Calculated properties

Zn2AlO2N (Imm2), (010) surface by r²SCAN -> surface energy 1.45 J/m2
MnFeAl12 (Amm2) by r²SCAN -> net moment 0.00 μB/atom
Ti8NiZn3 (P4/mmm) by r²SCAN -> net moment 0.00 μB/atom
perovskite NdCu3Mn4O12 (Im-3) by r²SCAN (remark: 4f moments left out; the magnetic order is undecided) -> net moment 0.50 μB/atom
niobium, NSP calculation by r²SCAN+D4 -> density 8.61 g/cm³, states at Fermi level 1.409 per eV per atom; vs measured: Nb (Im-3m): density = 8.57 g/cm³ (at STP)
ordered CdTe0.8S0.2 (R3m) by r²SCAN+rVV10 -> bulk modulus 45 GPa
ordered ZnGe0.5Si0.5As2 (I-4) by r²SCAN+rVV10 -> density 5.07 g/cm³, energy above competing phases 0 meV/atom, cohesive energy 3.30 eV/atom
SrNi4Sn2 (I4/mcm) by r²SCAN -> volume 16.9 Å³/atom